First-principles data

Crystal  Symmetry  System  Theory  Remark  Result
Ti₃C₂Si MAX phase  -  Nb_Si, on 1 of 8 sublattice sites  HSE06  -  substitution energy E_sub 2.2 eV
Co2PtRh12  I4/m  -  r²SCAN  -  net magnetic moment μ 0.5 μB per atom
intermetallic ZrCuGa  No. 187  -  HSE06  -  density of electronic states g(E) within roughly 0.2 eV on either side of the Fermi level 0.205 states/eV per atom
Cr8N  P42/mnm  -  PBEsol+DMFT  -  largest paramagnetic-state d-shell local moment at long times 0.390 μB; highest instantaneous on-site magnetic moment of the d electrons 2.046 μB; ratio of the quasiparticle effective mass to the band mass 1.392
(010)-oriented intermetallic LaY₅Bi₆ surface  No. 12  d_slab = 20.0 Å  optB88-vdW  -  WF 4.1 eV
TiIrCo2  P4/mmm  neutral Ti vacancy, 32-atom cell  r²SCAN  -  average outward displacement of the defect's nearest neighbors -0.080 angstrom; largest displacement of a host atom 0.152 angstrom
SrRhGa  P4/nmm  (100) surface, 17.4 Å film  r²SCAN  -  WF 2.9 eV
(112̄0)-oriented intermetallic Mg₃TiRh₄ surface  No. 166  d_slab = 6.5 Å  PBEsol  -  density of electronic states g(E) within roughly 0.2 eV on either side of the Fermi level 0.558 states/eV per atom
ordered Cs₁.₅Rb₀.₅NaAs  No. 156  -  PBEsol  -  incompressibility 12 GPa
V3Se4  C2/m  (110) surface, 12.8 Å film  PBEsol  not the ground state  mean NN distance 2.405 angstrom; vertical distance between the film's topmost and bottommost nuclei 12.12 angstrom; shortest nearest-neighbor distance 2.328 angstrom
Mg2RhAu  Fm-3m  Mn substituting for Rh, 1 in 8  r²SCAN  -  density of electronic states g(E) within roughly 0.4 eV on either side of the Fermi level 0.366 states/eV per atom; spin polarization near the Fermi level 3.64 %; net spin magnetic moment per cell 4.326 μB; largest single-site spin moment (m_max) 4.265 μB
intermetallic TiPd₂  No. 139  Sb_Pd, on 1 of 18 sublattice sites  HSE06  -  density of electronic states g(E) within roughly 0.4 eV on either side of the Fermi level 0.336 states/eV per atom
(101)-oriented intermetallic Ti₄Mo surface  No. 87  d_slab = 8.7 Å  rVV10  -  WF 3.9 eV
magnesium niobium carbide (MgNb₂C)  No. 8  -  HSE03  -  calculated energy gap 0.0 eV
calcium tungsten boride (CaW₂B₆)  No. 71  V_B⁰ (3-fold site), 27-atom supercell, referenced to the pure elements  rMS-RPBEl  doubtful: it includes the strain energy of another functional's geometry  formation energy E_f 2.7 eV
beta-indium(II) selenide  No. 194  Ir_In, on 1 of 16 sublattice sites  r2SCAN+rVV10  -  calculated energy gap between occupied and unoccupied states 0.000 eV
Co3N  P6322  Sb substituting for Co, 1 in 18  PBEsol  -  density of electronic states g(E) within roughly 0.4 eV on either side of the Fermi level 1.180 states/eV per atom; spin polarization near the Fermi level -34.46 %; net spin magnetic moment per cell 10.16 μB; largest single-site spin moment (m_max) 0.940 μB
intermetallic Hf₂CrIn  No. 123  Sn_In, on 1 of 8 sublattice sites  r²SCAN  -  density of electronic states g(E) within roughly 0.4 eV on either side of the Fermi level 0.603 states/eV per atom
Ti₃SiO₈  No. 10  V_O⁰ (site 2 of 4), supercell of 48 atoms  r2SCAN+D3(BJ)  -  net spin magnetic moment per cell 2 μB; largest single-site spin moment (m_max) 0.297 μB
cobalt titanium sulfide (CoTi₂S₄)  No. 12  (100) face, d_slab = 16.4 Å  PBEsol+DMFT  -  largest paramagnetic-state d-shell local moment at long times 0.603 μB; highest instantaneous on-site magnetic moment of the d electrons 1.600 μB; ratio of the quasiparticle effective mass to the band mass 1.592
ordered W₀.₅Mo₀.₅O₃  No. 6  free-standing 2D crystal, 2-layer  HSEsol  doubtful  VBM depth below vacuum 8.7 eV
ordered MoTe₁.₂₅Se₀.₅S₀.₂₅  -  free-standing 2D crystal  PBEsol  -  ΔE_mix vs. isostructural 2D Mo₂SeS₃ and 2D Mo₂Te₃Se -0.180 meV per atom
intermetallic Mg₆Pd₂Zn  No. 164  Cd_Mg (next to 3 Mg, 3 Pd and 1 Zn), on 1 of 24 sublattice sites  PBEsol  -  substitution energy E_sub 0.0 eV
intermetallic Ta₂Pt₉Ag  No. 123  V_Ta⁰, 24-atom supercell, referenced to the pure elements  r²SCAN  -  formation energy E_f 3.8 eV
intermetallic GdPdAl  -  (101̄0) slab, around 12 Å in thickness  HSE06  -  density of electronic states g(E) within roughly 0.2 eV on either side of the Fermi level 0.563 states/eV per atom; spin polarization near the Fermi level 13.51 %; largest single-site spin moment (m_max) 7.180 μB
In₂NP  No. 156  C_P (site 1 of 2), on 1 of 8 sublattice sites  MACE-MPA-0 (machine-learned potential)  -  substitution energy E_sub 2.0 eV
intermetallic NiAu₂Zn₂  -  (001) slab, thickness ≈ 11 Å, indices referred to the ordered cell  optB86b-vdW  -  density of electronic states g(E) within roughly 0.2 eV on either side of the Fermi level 0.449 states/eV per atom
tantalum niobium germanide (Ta₄NbGe₃)  No. 140  (100) face, d_slab = 10.1 Å  SevenNet-l3i5 (machine-learned potential)  -  E_surf 2.0 J/m²
hafnium niobium selenide (HfNb₂Se₆)  No. 12  -  PBEsol+DMFT  -  largest paramagnetic-state d-shell local moment at long times 0.226 μB; highest instantaneous on-site magnetic moment of the d electrons 1.712 μB; ratio of the quasiparticle effective mass to the band mass 1.146
silver copper tin telluride (Ag₂CuSnTe₄)  No. 121  Sn_Cu⁰, supercell of 32 atoms  LDA  -  density of electronic states g(E) within roughly 0.4 eV on either side of the Fermi level 0.331 states/eV per atom
BaWO4  C2/c  As substituting for W, 1 in 4  MS0  -  calculated widest band gap in the vicinity of the Fermi level 4.529 eV; calculated energy gap between occupied and unoccupied states 0.259 eV
intermetallic Pd₆Ag₅Sn  No. 10  Ag_Pd⁰ (next to 6 Ag, 4 Pd and 2 Sn), supercell of 24 atoms  r²SCAN  -  density of electronic states g(E) within roughly 0.4 eV on either side of the Fermi level 0.257 states/eV per atom